Computed values

Within DFT-HSE06, Hf2W in I4/mmm is found to have a lowest optical phonon at the zone centre (negative if imaginary) of 97.55 cm⁻¹.
the lanthanum platinum selenide La2PtSe in R-3m was studied in MACE-MPA-0 (machine-learned potential), where its bulk modulus equals 61 GPa.
Within DFT-r2SCAN, MgPb2SSe2 in Cmc2_1 (on the lattice of MgHg2SSe2) (remark: without LO-TO splitting) is found to have a highest zone-center phonon frequency of 439 cm-1.
Within WC, Pb5C4Ge in Cm is found to have a density of states within about 0.2 eV of the Fermi level of 0.107 states/eV per atom.
1:2 ordered perovskite Ba3CaTa2O9 was studied in MACE-MPA-0+D3(BJ) (machine-learned potential), where its volume equals 14.9 Å³/atom.
Within PET-OMat-S (machine-learned potential), the beryllium magnesium oxide BeMg2O3 in Imm2 (remark: without LO-TO splitting) is found to have a highest zone-center phonon frequency of 720 cm-1.
Within B3PW91, the yttrium indium aluminum nitride YInAl2N4 in I-4 (+4.5% biaxial strain in the (001) plane, other dimensions held) is found to have a computed smallest direct gap of 3.065 eV, an energy relative to the unstrained cell of 54.62 meV/atom and a mean in-plane stress, positive in tension of 13.66 GPa.
FrAgCu2TeSe in Cm (1 + 1 superlattice) was studied in r²SCAN+D3(BJ)-ATM, where its formation energy equals -0.38 eV/atom.
Within DFT-r2SCAN, the rubidium zinc phosphide RbZnP in P4/nmm is found to have a mean electron effective mass of 0.24 m_e.
Within DFT-HSE06, Sr2HfZrP4 in P2/m is found to have a lowest optical phonon at the zone centre (negative if imaginary) of 70.81 cm⁻¹.
Within DFT (LDA), MgSc2SiO6 in R3 is found to have a volume of 9.7 Å³/atom.
Within DFT-HSE06, intermetallic SrYZn in I4/mmm (remark: without LO-TO splitting) is found to have a highest zone-center phonon frequency of 148 cm-1.
intermetallic Ti6HfAl in P-6m2 was studied in optB88-vdW, where its density of states within about 0.4 eV of the Fermi level equals 1.174 states/eV per atom and its energy of mixing from Ti3Al and Ti3Hf in the P63/mmc structure equals 63.07 meV/atom.
Within r²SCAN+SOC, InGa2AlAsSb3 in Cm (remark: doubtful: it includes the strain energy of another functional's geometry) is found to have an energy of mixing from Ga3AlAsSb3 and In3AlAsSb3 in the Cm structure of -11.56 meV/atom.
intermetallic Zr2AgAuZn2 in Amm2 was studied in DFT-HSE06, where its volume equals 17.8 Å³/atom.
the rubidium thallium indium oxide Rb3Tl2InO6 in C2/m was studied in r²SCAN+D3(BJ)-ATM, where its volume equals 16.2 Å³/atom.